Calculated properties

pristine Ru(0001), band of the wag of CH2 bonded to O and Ru (one mode per cell) at the reacting site after the step OMe* → H2C=O* + H* (earlier: OMe is adsorbed alone), 1.0 nm² surface cell / rev-vdW-DF2 (remark: not checked against measurements; the product may have lower forms) / infrared band strength per cell for out-of-plane polarisation: 0.4 km/mol
alpha-Al2O3, H-Zr pair (H_i–Zr_Al), charge -2, spin 1, about C3 symmetry, nucleus: Zr with 1 H at 1.78 Å and 6 O at 2.15 to 2.26 Å, part of the defect and with the most spin / r2SCAN on HSE06 geometries (remark: not checked against measurements) / ⁹¹Zr quadrupole coupling constant C_Q: 7.14 MHz
gas-phase ligand exchange between CrO2Cl2 and AlI3 to form CrO2ClI and AlClI2 / collision theory for hard spheres 5 Å across (remark: not checked against measurements; no saddle was found, and the real rate may be far lower; a second search found a slower path, over a saddle) / log10 k_∞ at 100 °C (upper limit, k_∞ in cm³ molecule⁻¹ s⁻¹): -9.7 / log10 k_∞ at 200 °C (upper limit, k_∞ in cm³ molecule⁻¹ s⁻¹): -9.6 / log10 k_∞ at 300 °C (upper limit, k_∞ in cm³ molecule⁻¹ s⁻¹): -9.6 / log10 k_∞ at 400 °C (upper limit, k_∞ in cm³ molecule⁻¹ s⁻¹): -9.6
H-terminated Ge(100)-(2×1) (one H per dimer atom), band of the N-C stretch of CH3 bonded to N (mixed with the N-C stretch of CH2 bonded to C and N; C-C stretch of CH3 bonded to C; the higher in wavenumber of 2 such; 2 modes per cell) at the reacting site after the step Ge-H* + Hf(NEtMe)4 → Ge-Hf(NEtMe)3* + HNEtMe, 1.3 nm² surface cell / r2SCAN+rVV10 (remark: not checked against measurements; the product may have lower forms) / infrared band strength per cell for out-of-plane polarisation: 11 km/mol
F solute at the fcc Al Σ3 (111)[1-10] STGB (coherent twin), Al-site substitution, solute areal density 7.24 nm⁻² / r2SCAN + Landauer transport (remark: this method missed its lab check on pure metals' clean boundaries; the solute hardly binds there; the solute's site lies off the boundary plane; the solute changed the boundary's structure; may not be converged) / change in specific resistance relative to the clean grain boundary: 0.854 fΩ m² / area-normalized resistance: 0.990 fΩ m² / R̄: 58.0 % / area-normalised Landauer conductance, G/A: 0.5859 ×10¹⁵ S/m²
silicon-rich amorphous SiN:H containing 13 at.% hydrogen (modeled as Si52N56H16), reaction Si-H + H2 → Si-H + H2 of one molecule with one Si-H bond, one site selected as typical, initial bond length 1.48 Å, attacked Si linked to 1 H and 3 N, leaving-group H to 1 Si / transition-state theory on r2SCAN+rVV10 (remark: not checked against measurements; the glass is a bond-switching model; other bonds change too; no tunnelling or back reaction) / decadic logarithm of the kinetic prefactor in s⁻¹ with the zero-point vibrational term at 900 °C: 11.4
In-Zn-O in the amorphous phase (In:Zn at. ratio 1:5), O atom (bonded to 1 In and 3 Zn; 2.76 Å from the defect) at two interstitial H from a split H2 (charge 0; as one H on metal and a hydroxyl; the metals nearest to either H are Zn at 1.6 Å, Zn at 2.4 Å, Zn at 2.5 Å, In at 2.6 Å and In at 2.7 Å) / LAK on r2SCAN geometries (remark: such values missed their lab check; a learned potential made the glass; includes a lasting rearrangement of the glass) / ¹⁷O quadrupolar coupling constant C_Q: 2.43 MHz
NbAs (I41md), free-standing 0.69 nm thick (100) film, 4 atomic layers, with 2.4 F atoms/nm² adsorbed in an ordered layer on the top face / r2SCAN (remark: not checked against measurements) / E_ads per F atom (vs. ½ F2, negative = exothermic, ZPE excluded): -5.18 eV
uncoated GaN(10-10) substrate, ordered monolayer of the phosphonic acid C10H6F17O3P (R-PO(OH)2 → RPO3H* + H*, R = 1H,1H,2H,2H-perfluorodecyl, H* on a surface anion) / optB88-vdW on rev-vdW-DF2 geometries (remark: this kind of calculation missed its lab check; at one density or more, protons moved, so the layer isn't quite the equation's product) / coverage Γ of lowest E per molecule (tested at 2.03, 2.43 and 3.04): 3.04 molecules/nm²
Cu_6 on clean InP(110) / r2SCAN+rVV10 (remark: this method missed its lab check; reactions weren't searched for, so a lower one may exist) / energy of the surface-bond-breaking configuration relative to the lowest-energy intact configuration: -2.33 eV
In-Ga-O in the amorphous phase (In:Ga at. ratio 1:2), Ga atom (bonded to 4 O; 3.95 Å from the defect) (the higher in coupling of 2 such) at interstitial H (charge -1; as a hydroxyl; nearest metals Ga at 2.5 Å, In at 2.7 Å, Ga at 3.1 Å, In at 3.2 Å and Ga at 3.2 Å) / r2SCAN (remark: such values missed their lab check; a learned potential made the glass; the structure isn't a minimum in HSE06; metals trap two of the electrons, and in HSE06 such forms are almost never as stable as charge +1; includes a lasting rearrangement of the glass) / ⁷¹Ga quadrupolar coupling constant C_Q: 18.4 MHz / quadrupolar asymmetry parameter η_Q: 0.79
thermal atomic layer deposition of molybdenum on the Mo(111) surface using CpMo(CO)2(η³-C3H5) followed by O3 and then H2, doses: 10 Pa for 2 s then 100 Pa for 10 s then 100 Pa for 10 s, with 5 s purges / a mean-field microkinetic model on rev-vdW-DF2 (worse than guessing on published processes) (remark: this model missed its lab check; the precursor already loosens a ligand as it lands; the model has no sink for the precursor's carbon, so any that stays limits growth; no sign that the precursor is stable; saturation is unsure, as dense layers rebuild the surface; rests on which adsorbates are assumed to crowd each other; the precursor may go on decomposing, so the real window may end far lower; the film may be impure; by-products leave only because the model's crowding weakens their binding) / ALD window upper limit (scan range 50–400 °C): 400 °C